At the PBEsol level, SrHfCu<sub>10</sub> (P6/mmm, no. 191) shows a calculated band gap of 0.00 eV.
According to revPBE, nickel (Ni) has a bulk modulus of 182 GPa. Measurements on it find a bulk modulus of 190 GPa (fcc).
According to PET-OMat-S (machine-learned potential), K<sub>2</sub>LuAuI<sub>6</sub> (Fm-3m, no. 225) has an elastic constant C11 of 7.99 GPa, an elastic constant C12 of 21.17 GPa and an elastic constant C44 of 7.07 GPa.
According to LDA, InSc<sub>2</sub>N<sub>3</sub> (Cmcm, no. 63) has a calculated band gap of 1.24 eV.